HSE06 on r2SCAN geometries predicts that Ru dopant on the Si lattice site at the Shockley partial with 90° between its line and Burgers vector in Si (elemental silicon) (No. 227) (Burgers vector 1/6⟨112⟩, line along ⟨110⟩, glide plane (111), core structure: glide set, with the single-period reconstruction, one defect per 15.4 Å of line) (remark: the same calculation in r2SCAN missed its lab check) has a binding energy to the dislocation (positive if they attract, charge 0) of 0.77 eV.
HSE06 on r2SCAN geometries predicts that an Al vacancy at the perfect screw dislocation in the basal plane of AlN (aluminium nitride) (No. 186) (Burgers vector 1/3⟨11-20⟩, line along ⟨11-20⟩, core structure: shuffle set, in the middle of a six-membered ring, one defect per 12.4 Å of line) (remark: the same calculation in r2SCAN missed its lab check in Si; the core shifts or is rebuilt, so it depends on the defects' spacing) has a binding energy to the dislocation (positive if they attract, Fermi level at mid-gap, charge -1 at the core and -3 in the bulk) of 3.00 eV, a binding energy to the dislocation (positive if they attract, charge +1) of 3.70 eV, a binding energy to the dislocation (positive if they attract, charge 0) of 3.47 eV, a binding energy to the dislocation (positive if they attract, charge -1) of 3.47 eV and a binding energy to the dislocation (positive if they attract, charge -3) of 2.22 eV.